the reaction CH3CH2OH* → CH3CH2O* + H* on Ru(0001) precovered with 2.5 acac per nm² (1.59 nm² cell, acac: acetylacetonate) was studied in r2SCAN+rVV10//rev-vdW-DF2 (remark: the same calculation in rev-vdW-DF2 missed its lab check on clean surfaces' barriers; the barrier may be too high, as the path starts above the reactants' lowest state; the clean surface's cell may differ in width), where its difference in gas-referenced transition-state energy between the covered and clean surfaces (covered − clean) equals 0.18 eV.
the reaction Mo(PhEt)2* → Mo(PhEt)* + PhEt* on Mo(321) precovered with 7.8 H per nm² (1.67 nm² cell, PhEt: ethylbenzene) was studied in RPBE//rev-vdW-DF2 (remark: DFT didn't follow the whole path), where its difference in gas-referenced transition-state energy between the covered and clean surfaces (covered − clean) equals 1.33 eV.
CH3OH* dissociation to CH3* + OH* on Rh(211) with 1.7 acac/nm² preadsorbed (1.78 nm² cell, acac: acetylacetonate) was studied in optB88-vdW//rev-vdW-DF2 (remark: the same calculation in rev-vdW-DF2 missed its lab check on clean surfaces' barriers; the clean surface's cell may differ in width), where its difference in gas-referenced transition-state energy between the covered and clean surfaces (covered − clean) equals 0.04 eV.